Calculated properties

crystal	space group	method	remark	formation enthalpy [eV/atom]
VMnFe	P4/nmm	MACE-MPA-0 (machine-learned potential)	-	-0.11
Fe2Ni9Pb	P4/mmm	hybrid DFT (HSE06)	doubtful: it includes the strain energy of another functional's geometry	-0.11
L12 Fe₃Ga	-	DFT (PBEsol)	-	-0.14
monoclinic Ag1 Au2 Pd4	C2/c	PET-OMat-S (machine-learned potential)	-	-0.08
orthorhombic Co2 Cu2 Mn3 Pt1	Fmm2	DFT (PBEsol)	doubtful	0.06
cubic rhenium ditelluride (ReTe₂)	Pa3̄	rev-vdW-DF2	-	0.25
hexagonal Se2 Te4 V3	P6̄m2	vdW-DF2	doubtful: it includes the strain energy of another functional's geometry	-0.26
orthorhombic Al1 Ga2 In2 Sb5	C222₁	PET-OMat-S+D3(BJ) (machine-learned potential)	-	-0.05
hexagonal Fe2 La1 Sn1	P6₃/mmc	DFT (r2SCAN)	doubtful	-0.04
trigonal H6 Li1 Na2 Rh1	P3̄m1	hybrid DFT (HSE06)	-	-0.46
AlRu2MoN4	P3m1	RPA@r2SCAN	-	0.16
triclinic Fe1 Rh2 Se4	P1̄	DFT (r2SCAN)	-	-0.44
WMoSi3C5	R3m	DFT (PBEsol)	-	0.20
monoclinic Ba2 Ga1 Se4	P2₁/c	DFT (r2SCAN)	-	-1.69
Mg2HgZnSeTe3	P1	DFT (PBEsol)	-	-0.60
Co3Ni2	R-3m	DFT (r2SCAN)	-	-0.01